First-principles data

When a tin-on-indium substitution (Sn_In) (site 2 of 3) in tetragonal As1 In3 P2 (P4̄m2, no. 115) (sublattice concentration 1/24) is calculated with r2SCAN, the ΔE_sub is 1.3 eV.
We ran OFR2 on a lead-on-indium substitution (Pb_In) in tetragonal In1 Ru2 Y3 (P4/mmm, no. 123) (sublattice concentration 1/4) (remark: doubtful: it includes the strain energy of another functional's geometry) and found that its ΔE_sub is 0.1 eV.
We ran PET-OMat-S (machine-learned potential) on Si substituting for As in Ca2AlGeAs (P-1) (1 in 6) and found that its ΔE_sub is 2.1 eV.
When a gallium-on-aluminum substitution (Ga_Al) (next to 12 Ti) in monoclinic Al3 Ti8 (C2/m, no. 12) (sublattice concentration 1/9) is calculated with r2SCAN, the ΔE_sub is -0.3 eV.
When a manganese-on-iron substitution (Mn_Fe) (12-fold site) in tetragonal Fe5 Ga1 P1 (P4/mmm, no. 123) (sublattice concentration 1/20) is calculated with PBEsol, the ΔE_sub is 0.1 eV.
We ran N12 on a copper-on-cadmium substitution (Cu_Cd) (site 1 of 3) in trigonal Cd3 Mg2 S6 Zn1 (P3m1, no. 156) (sublattice concentration 1/12) (remark: doubtful: it includes the strain energy of another functional's geometry) and found that its ΔE_sub is 1.6 eV.
We ran r2SCAN+SOC on a lead-on-aluminum substitution (Pb_Al) (site 4 of 4) in tetragonal Al9 Hf2 Sc1 (P4/mmm, no. 123) (sublattice concentration 1/36) (remark: doubtful: it includes the strain energy of another functional's geometry) and found that its ΔE_sub is 1.7 eV.
When a tungsten-on-rhodium substitution (W_Rh) in L12 TaRh₃ (sublattice concentration 1/24) is calculated with LDA (remark: doubtful: it includes the strain energy of another functional's geometry), the ΔE_sub is 1.3 eV.
We ran optPBE-vdW on a nickel-on-palladium substitution (Ni_Pd) in cubic Au7 Pd1 (Fm3̄m, no. 225) (sublattice concentration 1/4) and found that its ΔE_sub is 0.7 eV.
We ran mBEEF on a zinc-on-palladium substitution (Zn_Pd) in tetragonal Al5 Pd1 (I4/mcm, no. 140) (sublattice concentration 1/8) (remark: doubtful: it includes the strain energy of another functional's geometry) and found that its ΔE_sub is 2.9 eV.
When Se substituting for S in Co2AgS4 (I41/amd) (1 in 16) is calculated with PBEsol, the ΔE_sub is 0.3 eV.
When S substituting for Br in ScIBr (P21/m) (1 in 8) is calculated with rVV10, the ΔE_sub is -0.7 eV.